Ra<sub>2</sub>CePaO<sub>6</sub> (C2/m) by r2SCAN (remark: the magnetic order is undecided) → largest atom-resolved magnetic moment 0.93 Bohr magnetons, magnetisation μ<sub>0M</sub> 0.06 T, energy gain of the FM state over the most stable alternative spin configuration 0.0 meV per magnetic atom
BaB<sub>2</sub>O<sub>3</sub>F<sub>2</sub> (P31m), gap: HSE06, wavelength: 589, thickness: 500 by r²SCAN with independent particles and HSE06's gap → ion-clamped dielectric constant within the independent-particle approximation (IPA) 2.66
K<sub>2</sub>NaAlH<sub>6</sub> (Fm-3m) by r2SCAN → calculated E<sub>gap</sub> 3.05 eV
BaInI2Cl (P-6m2) by r²SCANh → atomic volume 41.2 Å³ per atom
CsVBr3 (P63/mmc) by r²SCAN+rVV10 → largest atom-resolved magnetic moment 2.49 Bohr magnetons, magnetisation μ<sub>0M</sub> 0.00 T, energy gain of the FM state over the most stable alternative spin configuration -123 meV per magnetic atom [measured: ordered moment = 1.87 μB (CsNiCl3 type, for V, neutron diffraction)]
Li<sub>2</sub>EuSiO<sub>4</sub> (I-42m) by r2SCAN → atomic volume 11.1 Å³ per atom
maricite NaMnPO4 (Pnma) by r²SCAN+U → net spin moment 0.00 μB/atom
CsInO2 (R-3m) by r2SCAN → ε<sub>elec</sub> from r2SCAN 4.20
GaAl2BO6 (Pmn21) by r2SCAN → E<sub>form</sub> -2.76 eV atom⁻¹
MnBeSi (Imm2), spin-restricted by r2SCAN → bulk elastic modulus 204 GPa
MgTiVO<sub>4</sub> (P4<sub>1</sub>22) by r2SCAN → crystallographic density D<sub>x</sub> 4.13 g cm⁻³, energy relative to the most stable decomposition products -9 meV per atom, E<sub>coh</sub> 6.19 eV atom⁻¹
baddeleyite-type niobium oxynitride by DD-r²SCANH with spin-orbit coupling → lowest direct band-to-band transition energy minus band gap in DD-r2SCANH 0.13 eV